Simulation summary

Compound	Symmetry	System	Theory	Remark	Result
indium(I) selenide (In2Se)	P6_3/mmc, hexagonal	cadmium substituting for indium (Cd_{In}), 1/16 substitution	optB88-vdW	doubtful: it includes the strain energy of another functional's geometry	substitution energy E_sub -0.1 eV
NaSr4B3N6	Im-3m, cubic	neutral strontium-site vacancy (V_{Sr}), 28-atom host supercell, chemical potentials taken from the elemental phases	GGA-PBEsol	-	formation energy 6.5 eV
LaScZnIn	P42/mmc	-	HSE	-	calculated bandgap energy 0.0 eV
Sr2HfZrO6	P4/m, tetragonal	-	HSE06+BSE	-	reflectance at 589 nm 13.94 %; real part of the complex refractive index at 589 nm 2.192
MgZn6O7	Cm, monoclinic	silver substituting for zinc (Ag_{Zn}) (site 3 of 6), 1/18 substitution	optPBE-vdW	-	net spin magnetisation per cell 0.999 μB; largest single-site spin moment (m_max) 0.255 μB
paramontroseite VO2	Pnma	(100) surface, 9.3 Å film	HSE	-	largest single-site spin moment (m_max) 0.943 μB
Ru5Ir4	I4/mmm	(100) surface, 12.1 Å film	r²SCAN	-	work function Φ 4.5 eV
Y3Ag2In	P4/mmm, tetragonal	(110) face, 7.6 Å thin film	HSE03	-	work function Φ 3.4 eV
chalcopyrite silver indium telluride	-	scandium substituting for indium (Sc_{In}), 1/8 substitution	vdW-DF2	doubtful: it includes the strain energy of another functional's geometry	substitution energy E_sub -1.9 eV
AgGa4Al3	C2/m, monoclinic	(010) face, 4.3 Å thin film	GGA-PBEsol	doubtful	density of states within about 0.2 eV of the Fermi energy 0.411 states/eV per atom
MgLaNO	Pmc2_1, orthorhombic	gold substituting for magnesium (Au_{Mg}), 1/8 substitution	HSE	-	calculated largest E_g near the Fermi energy 1.672 eV; calculated ε(lowest unoccupied) − ε(highest occupied) 0.000 eV; net spin magnetisation per cell 1 μB; largest single-site spin moment (m_max) 0.150 μB
half-Heusler TiIrAs	-	(110) face, 6.2 Å thin film	MACE-MPA-0 (machine-learned potential)	-	surface energy γ 1.6 J/m^2
MnCo3PtNi3	Pmm2, orthorhombic	iron substituting for platinum (Fe_{Pt}), 1/4 substitution	PET-OMat-S (machine-learned potential)	-	substitution energy E_sub 0.0 eV
Ta2MoZn2	P4/mbm	-	r²SCAN	-	density of states within about 0.4 eV of the Fermi energy 0.577 states/eV per atom
MnRhCoGa	F-43m, cubic	(110) face, 4.1 Å thin film	r²SCAN	doubtful	work function Φ 4.3 eV
Sr2CaCu2	P4/mbm, tetragonal	neutral interstitial argon atom (Ar_{i}), 30 atoms per supercell	r²SCAN	-	maximum atomic displacement in the host lattice 0.468 Å
La4Lu2IrTe2	Amm2	-	optPBE-vdW	-	calculated bandgap energy 0.0 eV
zinc silicate phase II	-	manganese substituting for silicon (Mn_{Si}), 1/4 substitution	GGA-PBEsol	-	net spin magnetisation per cell 2.999 μB; largest single-site spin moment (m_max) 2.545 μB
SnSi3C2Ge2	Fmm2, orthorhombic	-	MACE-MPA-0 (machine-learned potential)	doubtful: it relaxed to a cell whose proportions differ from the given one's by over 8%	heat of formation 0.2 eV atom⁻¹
PbZr3O7	P2_1/m, monoclinic	phosphorus substituting for oxygen (P_{O}) (site 6 of 7), 1/28 substitution	GGA-PBEsol	-	substitution energy E_sub 7.8 eV
Pd5AuAl6	P2/m	neutral Au-on-Pd antisite (site 2 of 3), 24-atom cell	MS-PBEl	-	density of states within about 0.4 eV of the Fermi energy 0.247 states/eV per atom
Mg4IrPtSi2	P-6m2, hexagonal	neutral platinum-site vacancy (V_{Pt}), 32 atoms per supercell	rSCAN	-	density of states within about 0.4 eV of the Fermi energy 0.210 states/eV per atom
YPdGe2	P2_1/m, monoclinic	-	HSE	-	density of states within about 0.2 eV of the Fermi energy 0.265 states/eV per atom
GaAlN2	Cm, monoclinic	neutral gallium-on-aluminum antisite (Ga_{Al}) (site 2 of 3), 36 atoms per supercell	r²SCAN	-	average displacement of first-nearest-neighbor atoms away from the defect site 0.052 Å; maximum atomic displacement in the host lattice 0.059 Å